First-principles data

MACE-MPA-0 (machine-learned potential) predicts that PtZrSSe3 in P3m1 (remark: doubtful: it includes the strain energy of another functional's geometry) has a ΔHf of -0.89 eV/atom.

PET-OMAD-S (machine-learned potential) predicts that AlB3N2P2 in P3m1 (remark: doubtful: it includes the strain energy of another functional's geometry) has a ΔHf of -0.07 eV/atom.

GGA-PBE gives InCo2Ca2 in C2 a ΔHf of -0.03 eV/atom.

PET-OMat-S (machine-learned potential) predicts that Al10CoMo in R-3 has a ΔHf of -0.16 eV/atom.

GGA-PBEsol gives W6IrPt in P4/mmm a ΔHf of 0.01 eV/atom.

GGA-PBE predicts that Zn3Ni4Mn6 in I-43m has a ΔHf of 0.08 eV/atom.

MACE-MPA-0 (machine-learned potential) predicts that Sc2Ge2Te5 in P-3m1 (remark: doubtful: it includes the strain energy of another functional's geometry) has a ΔHf of -0.68 eV/atom.

PET-MAD-S 1.6 (machine-learned potential) predicts that GaAuPAs in Pm has a ΔHf of -0.05 eV/atom.

rVV10 gives Co3IrSi4 in R3 a ΔHf of -0.46 eV/atom.

PBE+D3(BJ) gives TaHfSe4 in P2/m a ΔHf of -1.04 eV/atom.

r²SCAN gives B2AlN3 in R3 a ΔHf of -1.11 eV/atom.

rVV10 gives Pd2TeSeS2 in P2_1 a ΔHf of -0.30 eV/atom.

r²SCAN gives CoAgCu4 in R-3m (remark: doubtful: it includes the strain energy of another functional's geometry) a ΔHf of 0.56 eV/atom.

PET-OMat-S (machine-learned potential) gives Mn2NiSn in Ama2 a ΔHf of 0.00 eV/atom.

GGA-PBEsol predicts that PdNi in C2/m (remark: doubtful: it includes the strain energy of another functional's geometry) has a ΔHf of 0.06 eV/atom.

GGA-PBEsol predicts that BaSc2SnO6 in P4/mmm has a ΔHf of -2.43 eV/atom.

GGA-PBEsol predicts that Zn4SSe3 in P4/mmm has a ΔHf of -0.44 eV/atom.

MACE-MPA-0 (machine-learned potential) predicts that Zn3Mg2Te5 in R3m has a ΔHf of -0.65 eV/atom.

GGA-PBE predicts that half-Heusler LiInSn in F-43m has a ΔHf of -0.20 eV/atom.

PBE+D3(BJ) gives B1 zinc oxide a ΔHf of -1.32 eV/atom. Measurements on ZnO (wurtzite, P63mc) find a formation enthalpy of -83.17 kcal/mol.

GGA-PBEsol gives SnPbTi2O6 in Pmm2 a ΔHf of -1.75 eV/atom.

GGA-PBEsol predicts that FeCoNa2O4 in P-3m1 (remark: doubtful: it includes the strain energy of another functional's geometry) has a ΔHf of -1.51 eV/atom.

RPBE predicts that Si2GeO6 in C2 has a ΔHf of -2.16 eV/atom.

SevenNet-l3i5 (machine-learned potential) predicts that CdMg3S4 in P-6m2 has a ΔHf of -1.17 eV/atom.

PW91 gives ZrNbSi2O8 in I-4 (remark: doubtful: it includes the strain energy of another functional's geometry) a ΔHf of -2.76 eV/atom.

SevenNet-0 (machine-learned potential) predicts that Ca2BiTaO6 in I4/m has a ΔHf of -2.49 eV/atom.

GGA-PBEsol predicts that VGaCGe in R3m (remark: doubtful) has a ΔHf of 0.50 eV/atom.

GGA-PBE gives Ti3CoSi3Ge in Pm a ΔHf of -0.51 eV/atom.

DFT-LDA gives InSc7N8 in C2/m (remark: doubtful: it includes the strain energy of another functional's geometry) a ΔHf of -2.07 eV/atom.

PET-OMAD-S (machine-learned potential) predicts that ZrSi4C5 in P3m1 has a ΔHf of -0.11 eV/atom.

GGA-PBEsol predicts that PtCu2 in R32 has a ΔHf of -0.08 eV/atom.

WC gives Co3TaTi2 in Cm (remark: doubtful: it includes the strain energy of another functional's geometry) a ΔHf of -0.19 eV/atom.